According to r²SCAN + spin-orbit coupling, CuNi₂ (space group Cmcm) has a magnetic anisotropy constant of 0.28 MJ/m³, a magnetic anisotropy energy of 0.028 meV per magnetic atom, a magnetic anisotropy field of 1.7 T, a magnetic hardness parameter of 1.43 and a bound on the energy product of 34 kJ/m³.
At the r²SCAN + spin-orbit coupling level, GaZnRuCo (space group I-4m2) shows a magnetic anisotropy constant of -0.62 MJ/m³ and a magnetic anisotropy energy of -0.20 meV per magnetic atom.